Computed values

formula & symmetry & system & functional & remark & result & measured \\
\hline
ordered Ge$_{0.875}$Si$_{0.125}$ & Pm, monoclinic & - & HSE06 & - & theoretical widest gap in the density of states around E$_{F}$ 0.504 eV; theoretical occupied-unoccupied gap 0.504 eV & - \\
In4GaP5 & I-4m2 & (100) surface, 4.1 Å film & r2SCAN+D3(BJ) & - & theoretical min. direct gap 1.760 eV & bulk Ga0.2In0.8P (alloy, F-43m): band gap 1.54 eV (single crystal, 300 K, direct, absorption) \\
Sn$_{3}$Pd$_{2}$Y$_{3}$ & P$\bar{6}$2m, hexagonal & - & r2SCAN & - & formation energy per atom -0.89 eV atom⁻¹ & - \\
BiCu$_{2}$Sc$_{2}$(101) surface & P4/mbm, tetragonal & thickness t = 8.4 Å & PBEsol & - & surface energy γ 1.33 J/m2 & - \\
Ir$_{4}$ZrMg$_{3}$ & Im$\bar{3}$m, cubic & Ir$_{\mathrm{Zr}}^{×}$, 32-site supercell, all Δμ = 0 relative to the elemental phases & HSE06 & doubtful: it includes the strain energy of another functional's geometry & defect formation enthalpy ΔH$_{f}$ 4.03 eV & - \\
La2TaN3O & Immm & (100) surface, 9.9 Å film & r2SCAN & - & conduction band minimum below the vacuum level 1.90 eV & - \\
TbRh3B & Pm-3m & neutral Rh vacancy, 35-atom cell, from the pure elements & PBEsol & - & defect formation enthalpy ΔH$_{f}$ 1.25 eV & - \\
Au3Cu2Zn3 & P-62m & (10-10) surface, 18.1 Å film & HSE06 & doubtful: it includes the strain energy of another functional's geometry & surface energy γ 0.96 J/m2 & - \\
BaAgInP2 & C2/m & - & r2SCAN & - & harmonic average of the effective mass of holes over crystal directions 0.563 m_0 & - \\
Cu4In3Bi & Pmm2 & - & SG4 & - & average volume per atom 18.8 A^3/atom & - \\
Ru$_{3}$W(100) surface & I4/mmm, tetragonal & thickness t = 5.7 Å & PBEsol & - & density of states within about 0.2 eV of the Fermi energy 1.214 states/eV per atom & - \\
Ni$_{2}$HfTe$_{3}$ & C2/m, monoclinic & - & r2SCAN+rVV10 & - & density of states within about 0.4 eV of the Fermi energy 0.774 states/eV per atom & - \\
MnMgLi$_{2}$F$_{6}$ & R3, rhombohedral & Mg$_{\mathrm{Mn}}^{×}$, 40 atoms/cell & r2SCAN & - & average outward displacement of the defect's nearest neighbors -0.095 Å; maximum host-atom displacement Δr$_{max}$ 0.125 Å & - \\
TiS$_{2}$ & I4$_{1}$/amd, tetragonal & Al$_{\mathrm{Ti}}$, site fraction 1/8 & r2SCAN & - & substitution energy 2.28 eV & - \\
Ti$_{2}$HfTe$_{6}$ & P$\bar{3}$1m, trigonal & 2D form, 4L & r2SCAN+SOC & - & density of states within about 0.2 eV of the Fermi energy 0.411 states/eV per atom & - \\
ZnNi$_{8}$Ir$_{2}$(001) surface & C2/m, monoclinic & thickness t = 10.9 Å & HSE06 & - & theoretical band gap 0.00 eV & - \\
NbFrOBr$_{4}$ & C2, monoclinic & V$_{\mathrm{Br}}^{×}$ (site 1 of 2), 35 atoms/cell & HSE06 & - & theoretical widest gap in the density of states around E$_{F}$ 2.053 eV; theoretical occupied-unoccupied gap 0.769 eV; total magnetization of the cell 1 μB & - \\
CuLaCa$_{2}$ & P4mm, tetragonal & - & HSE06 & - & density of states within about 0.4 eV of the Fermi energy 0.886 states/eV per atom & - \\
ZnPd$_{2}$RuSc$_{4}$ & C2/m, monoclinic & - & r2SCAN & - & theoretical band gap 0.00 eV & - \\
Pd$_{3}$La$_{3}$Ge(010) surface & Imm2, orthorhombic & thickness t = 10.8 Å & r2SCAN+SOC & - & density of states within about 0.2 eV of the Fermi energy 0.625 states/eV per atom & - \\
ZnCu$_{3}$Au$_{12}$ & P4/mmm, tetragonal & In$_{\mathrm{Au}}$ (site 3 of 5), 8.33% In doping & HSE06 & - & density of states within about 0.4 eV of the Fermi energy 0.246 states/eV per atom & - \\
Y$_{6}$As$_{2}$PTe$_{3}$ & P$\bar{1}$, triclinic & V$_{\mathrm{Y}}^{×}$ (next to 2 As, 1 P and 3 Te), 36-site supercell, all Δμ = 0 relative to the elemental phases & PET-MAD-S 1.6 (machine-learned potential) & - & defect formation enthalpy ΔH$_{f}$ 2.23 eV & - \\
WVS3Se & Imm2 & - & rVV10 & - & density of states within about 0.4 eV of the Fermi energy 0.234 states/eV per atom; near-E$_{F}$ spin polarization -27.87 %; largest local magnetic moment (spin contribution) 0.856 μB & - \\
VLaO$_{3}$ & - & (100)-oriented film, approximately 8 Å thick, with S on the outermost O sites & HSEsol & - & theoretical band gap 1.93 eV & - \\
α-FeBiO$_{3}$ & - & Ga$_{\mathrm{Fe}}$, site fraction 1/8 & r2SCAN & - & theoretical widest gap in the density of states around E$_{F}$ 1.878 eV; theoretical occupied-unoccupied gap 1.878 eV & - \\
rhombohedral perovskite CuLaO$_{3}$ & - & Lu$_{\mathrm{La}}$, site fraction 1/8 & LDA & doubtful: it includes the strain energy of another functional's geometry & substitution energy 0.79 eV & - \\
AlZn$_{3}$Ag$_{4}$Ca$_{2}$ & P$\bar{4}$m2, tetragonal & - & r2SCAN+SOC & doubtful & density of states within about 0.4 eV of the Fermi energy 0.397 states/eV per atom & - \\
GaAl3PAs3 & P3m1 & neutral As-on-Ga antisite, 32-atom cell, from the pure elements & r2SCAN & - & defect formation enthalpy ΔH$_{f}$ 2.31 eV & - \\
Hf$_{4}$SSe$_{6}$Te & Cm, monoclinic & 2D form, 1L & HSE06+D3 & - & theoretical band gap 0.88 eV & - \\
Cu$_{2}$CaGeS$_{4}$(100) surface & I$\bar{4}$2m, tetragonal & thickness t = 11.6 Å & r2SCAN+rVV10 & - & VBM depth below vacuum 5.11 eV & - \\
FeIn$_{15}$Se$_{16}$ & P3m1, trigonal & - & PBEsol+SOC & doubtful: the moment doesn't fit the electron count, so bands are partly filled on this k-mesh & largest local magnetic moment (spin contribution) 3.323 μB; magnitude of the largest atomic orbital magnetic moment 0.111 μB & - \\
InPd$_{4}$Y$_{5}$ & P4/mmm, tetragonal & - & HSE12s & - & theoretical band gap 0.00 eV & - \\